r2SCAN run on (NH₄)₂Ge₇O₁₅ (C2/c, no. 15) finished: per-atom electron population of the occupied Ge(4p) states = 1.0, occupied Ge 4p band center relative to the valence band maximum = -4.25 eV, per-atom electron population of the occupied O(2p) states = 5.0, occupied O 2p band center relative to the valence band maximum = -2.44 eV
r2SCAN+rVV10 run on C₁₀H₈Br₂N₂Pb (C2/c, no. 15) finished: per-atom electron population of the occupied N(2p) states = 3.5, occupied N 2p band center relative to the valence band maximum = -4.68 eV, per-atom electron population of the occupied H(1s) states = 0.7, occupied H 1s band center relative to the valence band maximum = -6.20 eV, per-atom electron population of the occupied Pb(6s) states = 1.9, occupied Pb 6s band center relative to the valence band maximum = -5.94 eV